First-principles data

r2SCAN+rVV10, harmonic run on Th5SbTe4 (I4/m), element: Te finished: lowest optical phonon at Γ (negative if imaginary) by r2SCAN = -12 cm⁻¹, highest phonon at Γ without the LO shift by r2SCAN = 162 cm⁻¹, lowest phonon among the waves that double the cell (negative if imaginary) by r2SCAN = -47 cm⁻¹, most imaginary phonon (negative, or 0 if there is none) by r2SCAN = -47 cm⁻¹, top of the phonon spectrum by r2SCAN = 163 cm⁻¹
r2SCAN+rVV10, harmonic run on Hg2SeS (P-4m2, #115) finished: lowest optical phonon at Γ (negative if imaginary) by r2SCAN = 9 cm⁻¹, highest phonon at Γ without the LO shift by r2SCAN = 231 cm⁻¹, lowest phonon among the waves that double the cell (negative if imaginary) by r2SCAN = 4 cm⁻¹, most imaginary phonon (negative, or 0 if there is none) by r2SCAN = 0 cm⁻¹, top of the phonon spectrum by r2SCAN = 270 cm⁻¹, mean phonon frequency by r2SCAN = 123 cm⁻¹
r2SCAN, harmonic run on Mg2HgZn2Se5 (I-4m2, #119), element: Hg finished: lowest optical phonon at Γ (negative if imaginary) by r2SCAN = 22 cm⁻¹, highest phonon at Γ without the LO shift by r2SCAN = 336 cm⁻¹, lowest phonon among the waves that double the cell (negative if imaginary) by r2SCAN = 15 cm⁻¹, most imaginary phonon (negative, or 0 if there is none) by r2SCAN = 0 cm⁻¹, top of the phonon spectrum by r2SCAN = 336 cm⁻¹, mean phonon frequency by r2SCAN = 157 cm⁻¹
r2SCAN, harmonic run on GeSi7 (P-43m, #215) finished: lowest optical phonon at Γ (negative if imaginary) by r2SCAN = 130 cm⁻¹, highest phonon at Γ without the LO shift by r2SCAN = 507 cm⁻¹, lowest phonon among the waves that double the cell (negative if imaginary) by r2SCAN = 92 cm⁻¹, most imaginary phonon (negative, or 0 if there is none) by r2SCAN = 0 cm⁻¹, top of the phonon spectrum by r2SCAN = 507 cm⁻¹, mean phonon frequency by r2SCAN = 318 cm⁻¹
r2SCAN+rVV10, harmonic run on InO (I4/mmm, #139) finished: lowest optical phonon at Γ (negative if imaginary) by r2SCAN = 137 cm⁻¹, highest phonon at Γ without the LO shift by r2SCAN = 537 cm⁻¹, lowest phonon among the waves that double the cell (negative if imaginary) by r2SCAN = 45 cm⁻¹, most imaginary phonon (negative, or 0 if there is none) by r2SCAN = 0 cm⁻¹, top of the phonon spectrum by r2SCAN = 597 cm⁻¹, mean phonon frequency by r2SCAN = 284 cm⁻¹
r2SCAN, harmonic run on L12 Pd3Sn, element: Pd finished: lowest optical phonon at Γ (negative if imaginary) by r2SCAN = 105 cm⁻¹, highest phonon at Γ without the LO shift by r2SCAN = 198 cm⁻¹, lowest phonon among the waves that double the cell (negative if imaginary) by r2SCAN = 36 cm⁻¹, most imaginary phonon (negative, or 0 if there is none) by r2SCAN = 0 cm⁻¹, top of the phonon spectrum by r2SCAN = 209 cm⁻¹, mean phonon frequency by r2SCAN = 125 cm⁻¹
r2SCAN+rVV10, harmonic run on Ge3As2O9 (P63/m) finished: lowest optical phonon at Γ (negative if imaginary) by r2SCAN = 48 cm⁻¹, highest phonon at Γ without the LO shift by r2SCAN = 933 cm⁻¹, lowest phonon among the waves that double the cell (negative if imaginary) by r2SCAN = -28 cm⁻¹, most imaginary phonon (negative, or 0 if there is none) by r2SCAN = -28 cm⁻¹, top of the phonon spectrum by r2SCAN = 953 cm⁻¹
r2SCAN, harmonic run on AgCuAl2Te4 (I-4) finished: lowest optical phonon at Γ (negative if imaginary) by r2SCAN = 45 cm⁻¹, highest phonon at Γ without the LO shift by r2SCAN = 320 cm⁻¹, lowest phonon among the waves that double the cell (negative if imaginary) by r2SCAN = 35 cm⁻¹, most imaginary phonon (negative, or 0 if there is none) by r2SCAN = 0 cm⁻¹, top of the phonon spectrum by r2SCAN = 331 cm⁻¹, mean phonon frequency by r2SCAN = 149 cm⁻¹
r2SCAN, harmonic run on ScAl3N4 (Cm, #8) finished: lowest optical phonon at Γ (negative if imaginary) by r2SCAN = 203 cm⁻¹, highest phonon at Γ without the LO shift by r2SCAN = 751 cm⁻¹, lowest phonon among the waves that double the cell (negative if imaginary) by r2SCAN = 127 cm⁻¹, most imaginary phonon (negative, or 0 if there is none) by r2SCAN = 0 cm⁻¹, top of the phonon spectrum by r2SCAN = 869 cm⁻¹, mean phonon frequency by r2SCAN = 484 cm⁻¹
r2SCAN, harmonic run on Sr2La2Cr3MoO12 (C2/m, #12) finished: lowest optical phonon at Γ (negative if imaginary) by r2SCAN = 55 cm⁻¹, highest phonon at Γ without the LO shift by r2SCAN = 790 cm⁻¹, lowest phonon among the waves that double the cell (negative if imaginary) by r2SCAN = -15 cm⁻¹, most imaginary phonon (negative, or 0 if there is none) by r2SCAN = -15 cm⁻¹, top of the phonon spectrum by r2SCAN = 790 cm⁻¹
r2SCAN, harmonic run on NaGaGe2O6 clinopyroxene finished: lowest optical phonon at Γ (negative if imaginary) by r2SCAN = 92 cm⁻¹, highest phonon at Γ without the LO shift by r2SCAN = 930 cm⁻¹, lowest phonon among the waves that double the cell (negative if imaginary) by r2SCAN = 55 cm⁻¹, most imaginary phonon (negative, or 0 if there is none) by r2SCAN = 0 cm⁻¹, top of the phonon spectrum by r2SCAN = 952 cm⁻¹, mean phonon frequency by r2SCAN = 390 cm⁻¹
r2SCAN+rVV10, harmonic run on LaTiO2N (I212121, #24) finished: lowest optical phonon at Γ (negative if imaginary) by r2SCAN = 36 cm⁻¹, highest phonon at Γ without the LO shift by r2SCAN = 868 cm⁻¹, lowest phonon among the waves that double the cell (negative if imaginary) by r2SCAN = -57 cm⁻¹, most imaginary phonon (negative, or 0 if there is none) by r2SCAN = -57 cm⁻¹, top of the phonon spectrum by r2SCAN = 897 cm⁻¹